Compound, Space group, Case, Method, Remark, Result
amorphous indium gallium zinc oxide with an atomic ratio of In:Ga:Zn = 1:1:4, -, "In atom (neighbours O at 2.11, 2.13, 2.14, 2.22 and 2.27 Å; H at 1.98 Å; nearest metal Zn at 3.15 Å; 1.98 Å from the defect) at interstitial H (charge 0; as H on metal; nearest metals Zn at 1.7 Å, In at 2.0 Å, Zn at 2.7 Å, In at 2.8 Å and Zn at 3.2 Å)", HSE06 on r²SCAN geometries, a learned potential made the glass; the structure isn't a minimum in HSE06; this method's Ga and In couplings were 30 to 70% too small in two measured radicals; the isotropic part lacks core polarization; this form is never the stable one in HSE06, isotropic ¹¹⁵In HFCC -368 MHz; smallest-magnitude eigenvalue of the In-115 hyperfine matrix -339 MHz; ¹¹⁵In HFCC (intermediate-magnitude principal component) -381 MHz; A_max(¹¹⁵In) (hyperfine principal value of largest magnitude) -384 MHz
hydroxylated bixbyite Y₂O₃(111) with 3.1 bridging OH/nm², -, "reaction O-H* + SiMe3(NMe2) → O-SiMe3* + HNMe2 (first ligand exchange), 1.94 nm² cell", RPBE//r²SCAN+rVV10, not checked against measurements, "adsorption energy before reaction, E(adsorbed) − E(separated) 0.23 eV; reaction energy ΔE, separated reactants → separated products -0.55 eV; reaction energy from separated reactants to adsorbed products, before desorption -0.62 eV; E_des of the gaseous product 0.07 eV"
RuCl₂(CO) adsorbed on the Ru(0001) surface precovered with 9.8 × 10^14 O atoms/cm², -, 1.02 nm² cell, optB88-vdW//rev-vdW-DF2, "the same calculation in rev-vdW-DF2 missed its lab check on clean surfaces; the layer rearranges into a higher form than its reference, and a lower one may exist; an adsorbed state may be short-lived", coverage-induced change in adsorption energy from the clean surface (positive if weaker) 1.51 eV
SiHCl₂ adsorbed on silicon-terminated C54-TiSi₂(111) after deposition of 8.8 at./nm² of silicon, -, 1.36 nm² cell, optB88-vdW//rev-vdW-DF2, the same calculation in rev-vdW-DF2 missed its lab check on clean surfaces, "formation energy taking HCl(g), SiH₄(g) and H₂(g) as reference states -2.38 eV; coverage-induced change in adsorption energy from the clean surface (positive if weaker) -0.04 eV"
"free-standing HfO₂ slab (parent phase: monoclinic P21/c, orientation: (110), cation layers: 8)", -, "at -1.5% biaxial strain, bare", r²SCAN+rVV10, not checked against measurements, "eff. coordination no., cation layer 1 from the surface, avg. of both faces 5.4; eff. coordination no., cation layer 2 from the surface, avg. of both faces 6.6; eff. coordination no., cation layer 3 from the surface, avg. of both faces 6.8; eff. coordination no., cation layer 4 from the surface, avg. of both faces 6.8"
α-quartz SiO2, P3221, "Ge on Si's site next to S on O's site, charge 0, atom: O with 1 Si at 1.62 Å and 1 Ge at 1.74 Å, 1.7 Å from the defect", PBEsol ΔSCF on r²SCAN geometries, such values missed their lab check, O 1s core-level shift relative to the perfect crystal -0.27 eV
Al(C2H5)3 adsorbed on Al-terminated Al3Ti(110) precovered with 6.4 I per nm², -, 1.4 nm² cell, RPBE//rev-vdW-DF2, the same calculation in rev-vdW-DF2 missed its lab check on clean surfaces, ΔE_ads (negative for stable adsorption) 0.27 eV
amorphous InGaZnO₄ with a low mass density of 5.53 g cm⁻³, -, "Zn atom (neighbours O at 1.85, 1.97 and 2.02 Å; nearest metal Zn at 2.97 Å; 4.24 Å from the defect) at an O vacancy holding one H (charge 0; as H on metal; the missing O was bonded to 1 In and 2 Ga; nearest metals Ga at 1.7 Å, In at 2.3 Å, Ga at 2.5 Å, Ga at 3.5 Å and Zn at 3.6 Å)", r2SCAN meta-GGA, not checked against measurements; a learned potential made the glass; it may ionize in a larger cell; the isotropic part lacks core polarization; this form is never the stable one in HSE06, contact hyperfine coupling to the Zn-67 nucleus 121 MHz; smallest-magnitude ⁶⁷Zn A-tensor principal component 112 MHz; ⁶⁷Zn hyperfine principal value (intermediate in magnitude) 115 MHz; largest-magnitude principal value of the ⁶⁷Zn hyperfine tensor 134 MHz
gas-phase reaction Al(C2H5)2Br → Al(C2H5)Br + C2H5, -, -, a collision-limit estimate on ωB97M-V//PBE0-D3(BJ) with Lindemann falloff, not checked against measurements, "log₁₀ k_ub (s⁻¹), upper bound at T = 300 °C and p(N₂) = 100 Pa -9.4"
amorphous indium gallium zinc oxide with an atomic ratio of In:Ga:Zn = 4:2:3, -, "O atom (bonded to 4 Zn at 1.91 to 2.15 Å), defect-free, quenched sample 5", r²SCAN with semicore states, "such values missed their lab check; a learned potential made the glass; the sign means little, as η is near 1", ¹⁷O quadrupolar coupling constant C_Q 2.42 MHz
(110) face of germanium capped with hydrogen atoms, -, "reaction GeH4(g) + H* → GeH3* + H2(g) (exchange with a surface group; the molecule's Ge atom gives one of its own H atoms to the leaving group, and takes the surface's) at a surface Ge atom, 1.36 nm² cell", r²SCAN+rVV10, not checked against measurements; the saddle covers only part of the step, "ΔE‡ (from the adsorbed state) 2.06 eV; apparent activation energy (TS relative to the separated reactants) 1.92 eV; E_a,rev (from adsorbed products) 2.33 eV; max(E_j − E_i) over all states i and later states j of the reaction path, including the desorbed state 2.06 eV"
gaseous Zn(SH), -, name: (sulfanyl)zinc, ωB97M-V//ωB97X-D3(BJ), -, Zn 4s component of the MO emptied upon vertical ionization 56 %; S 3p component of the MO emptied upon vertical ionization 31 %; proportion of the orbital vacated on vertical ionisation lying outside the occupied shells of the free atoms 10 %; root-mean-square radius of the orbital emptied on vertical ionisation 2.0 Å
amorphous indium gallium zinc oxide with an atomic ratio of In:Ga:Zn = 3:1:2, -, "O atom (of a hydroxyl; neighbours In at 2.20 Å (which has 6 O), In at 2.23 Å (6 O), In at 2.27 Å (5 O); H at 0.999 Å; 1.0 Å from the defect) at interstitial H (charge +1; as a hydroxyl; nearest metals In at 2.6 Å, In at 2.6 Å, In at 2.7 Å, Ga at 2.8 Å and Ga at 2.9 Å), 1 eV broadening, energy scale calibrated to ZnO's measured peak", r²SCAN with a full core hole, not checked against measurements; a learned potential made the glass, absolute height of the 1st of 2 peaks in the oxygen K-edge absorption spectrum 0.67 Mb; O K-edge absorption cross section at the 2nd of 2 peaks 1.60 Mb
bare α-Al2O3(0001), -, "recoil ejection of O from the surface, kick 25° from the outward normal at a random open azimuth to the O atom, which has 3 O-Al bonds to the surface and lies 0.14 Å below the highest atom, 1.37 nm² cell at 0 K", r2SCAN meta-GGA, -, "mean length of its O-Al bonds to the surface (before the kick) 1.79 Å; pre-kick Bader charge of the kicked O -1.64 e; avg. Bader charge (bonded Al neighbors, pre-kick) 2.49 e"
SiO2 on Si(001) (model 3), -, O atom (bonded to 2 Si at 1.61 to 1.64 Å with an angle of 166°; 1.6 Å from the defect's centre; 0.3 Å into the amorphous SiO2 from the interface) at a Si dangling bond (backed by two Si and one O) (charge 0; spin moment 1 μB; 0.8 Å into the Si from the interface) in a stack, HSE06 hybrid DFT, one small model of the interface, "q_O (IAO, ground state) -0.90 e"
H loss from SiHCl₃* to give SiCl₃* and H* on the Si-terminated (101̄1) facet of hexagonal-phase MoSi₂, -, -, harmonic transition-state theory on r²SCAN+rVV10//rev-vdW-DF2, the same calculation in rev-vdW-DF2 missed its lab check on barriers; DFT didn't follow the whole path, "log10 k_f(200 °C) in s⁻¹ 9.0; log10 k_f(300 °C) in s⁻¹ 9.5; log10 k_f(400 °C) in s⁻¹ 9.9; log10 of the site-normalized backward rate constant in s⁻¹ at unit coverages, 300 °C 3.5; reactive sticking coefficient at 300 °C (log10) -3.1"
"initially bare Ni(111), after adsorbing 4.8 Cl per nm²", -, "reaction HCl(g) → Cl(surface) + 1/2 H2(g), 0.62 nm² cell", rev-vdW-DF2//r²SCAN+rVV10, r2SCAN+rVV10 missed its lab check; its electronic state is in doubt, average ΔE of reaction over the coverage range from zero to the present coverage -1.33 eV
rutile TiO2 with 1 Pb for Ti and 1 O vacancy in 16 formula units, -, "lowest arrangement found, stress-free, space group Cm, the ideal rutile cell's axes a ≤ b, single domain at 0 K and fixed strain", r²SCAN+rVV10 with PBEsol's Born charges and ε∞, "this method missed its lab check; the rutile cell is partly reconstructed; the rutile cell can't hold a distortion that may lower it; the cell is polar, so this may be a frozen ferroelectric's response; undoped rutile TiO2 comes out much too soft", average static dielectric constant 138; static dielectric tensor component ε_aa 89.8; static permittivity in the b direction 89.8; static relative permittivity along the c axis 235
Mg3Pd, P63cm, r2SCAN structure, HSE06 + Boltzmann transport with a constant relaxation time, the same calculation in r2SCAN missed its lab check on Hall coefficients for a constant mean free path, ordinary low-field Hall coefficient R_H for B ∥ a at 295 K (negative for electrons) 1.81 ×10⁻¹⁰ m³/C; weak-field ordinary Hall constant at 295 K for a c-axis field (positive if hole-like) -0.314 ×10⁻¹⁰ m³/C; direction-averaged initial slope dρ_H/dB of the ordinary Hall resistivity at 295 K (negative if electron-like) 1.10 ×10⁻¹⁰ m³/C
GaN, -, "point defect Si_N, in its lowest form at each charge", r2SCAN meta-GGA, not checked against measurements, "P_min (q = 0), lowest principal value of the elastic dipole tensor P_ij (P > 0 for expansion) 16.2 eV; middle principal value of the elastic dipole tensor P_ij at q = 0 (positive = expands the crystal) 22.7 eV; P_1 in the 0 charge state (elastic dipole principal values ordered P_1 ≥ P_2 ≥ P_3, positive for dilatation of the crystal) 24.7 eV"
"shorted ZrO₂ FeCAP (Pca21 phase, (001) orientation) with CoAl(110) on both sides", -, "8 cation planes thick, CsCl-type CoAl strained to fit the film, abrupt single-domain model, polarization counted from cubic fluorite", r²SCAN+rVV10, not checked against measurements, minimum principal strain of the electrode matched to the film (tensile positive) -6.5 %; upper principal value of the electrode's lattice-mismatch strain when fitted to the film (positive if stretched) -4.7 %
reaction MoO₂ClBr(g) + e⁻ → MoO₂Br⁻(g) + Cl(g), -, -, PBE0-D3(BJ)//ωB97X-D3(BJ), not checked against measurements; a ground state's spin is unsure, thermochemical threshold E_th(0 K) 1.66 eV
gas-phase dissociation Ru(chd)(CO)3 → Ru(chd)(CO)2 + CO, -, "chd: 1,3-cyclohexadiene", r²SCAN-D4//ωB97X-D3(BJ), not checked against measurements, dissociation energy at 0 K 1.86 eV
electron-impact ion-pair formation from gas-phase AsClBr₂ giving AsBr₂⁺ and Cl⁻, -, -, CCSD(T)//ωB97X-D3(BJ), not checked against measurements, thermochemical threshold E_th(0 K) 7.91 eV